Computed values

CoSi (cobalt monosilicide) (P2₁3, no. 198), freestanding (100) thin film (t = 1.1 nm), 20 atomic layers, both faces Co/Si-terminated and cut 0.87 Å above the next Co/Si layer, with 5.2 Cl atoms/nm² adsorbed in an ordered layer on the top face, 300 K, current along the more conductive in-plane <100> axis, by projection on atomic spheres by r2SCAN (remark: magnetic here, unlike the bulk, perhaps spuriously; functionals differ widely on its moments) -> share of the ballistic conductance (on the adsorbed Cl) 0.8 %, share of the ballistic conductance (layer 1 from the top, Co) 13.1 %, share of the ballistic conductance (layer 2 from the top, Si) 0.3 %, share of the ballistic conductance (layer 3 from the top, Si) 1.0 %, share of the ballistic conductance (layer 4 from the top, Co) 4.5 %, share of the ballistic conductance (layer 5 from the top, Co) 4.7 %